Calculated properties

| Compound | Symmetry | System | Method | Remark | Vacuum work function [eV] |
|---|---|---|---|---|---|
| Ta5Nb2Ni6 | - | film, in (10-11) orientation,, about 8 Å thick (on the ordered crystal's own axes), with V for the outermost Nb | DFT-PBEsol | - | 4.49 |
| CaSc4Pd5 | - | (110) film, about 9 Å thick (on the ordered crystal's own axes), with La for the outermost Ca | DFT-PBEsol | - | 3.36 |
| Ti4Nb4Ir | I4/mmm | (110) surface, 13.6 Å film | vdW-DF2 | - | 4.89 |
| WAl | - | (001) film, about 11 Å thick, with Ni for the outermost Al | DFT (LDA) | - | 4.48 |
| (11-20)-oriented rhombohedral PtNiF2 surface | #166 | 8.4 Å film | DFT-HSE06 | doubtful | 4.39 |
| W2SnTeS3Se2 | - | sheet | r2SCAN+rVV10 | doubtful | 4.97 |
| La3Ni3Ge2 | - | film, in (001) orientation,, about 8 Å thick (on the ordered crystal's own axes), with Sc for the outermost La | DFT-PBEsol | - | 4.28 |
| IrGaAl4 | I41/amd | (010) surface, 10.5 Å film | r2SCAN+rVV10+SOC | - | 4.61 |